amorphous InGaZnO4, O atom (bonded to 2 In, 1 Ga and 1 Zn; 3.69 Å from the defect) at interstitial H (charge -1; as a hydroxyl; nearest metals Zn at 2.4 Å, Ga at 2.7 Å, In at 2.8 Å, In at 2.9 Å and Zn at 3.3 Å)
functional: HSE06 on r²SCAN geometries
remark: such values missed their lab check; a learned potential made the glass; metals trap two of the electrons, and in HSE06 such forms are almost never as stable as charge +1; includes a lasting rearrangement of the glass
quadrupole coupling C_Q of ¹⁷O: -3.53 MHz

near-interfacial V_O in an amorphous Al2O3/InGa3Zn2O8 bilayer, both layers amorphous, 2.4 Å from interface 1 in a-InGa3Zn2O8, coordinated by 2 Ga and 2 Zn
functional: HISS
remark: one site in one model; shallow levels aren't counted; includes a wider rearrangement of the stack; a lower structure may be missing
stable charge with the Fermi level at the VBM of amorphous InGa3Zn2O8: 2 e
stable charge with the Fermi level at the CBM of amorphous InGa3Zn2O8: 0.00 e